Calculated properties

Formula	Space group	Method	Result
cubic KTaO3	-	G0W0 with the Bethe-Salpeter equation (from r2SCAN)	energy of the lowest direct exciton by G0W0 and the Bethe-Salpeter equation 4.34 eV; calculated binding energy of the exciton that the optical gap counts 0.24 eV
orthorhombic MgCuAs	No. 65	r2SCAN	density 5.01 g/cm³; energy above competing phases 94 meV/atom; cohesive energy 3.18 eV/atom; states at Fermi level 0.30 per eV per atom
orthorhombic ZnSi4C3N2	No. 36	r2SCAN	volume 10 Å³/atom
orthorhombic CsRbO	No. 62	r2SCAN	bulk modulus 11 GPa; shear modulus 5 GPa; Young's modulus 13 GPa